Simulation summary

VMnFeGa (F-43m), +3.6% [111] uniaxial strain by rVV10 → orbital moment of the most magnetic element 0.032 μB, energy relative to the unstrained cell 14.38 meV/atom, uniaxial stress, positive in tension 10.08 GPa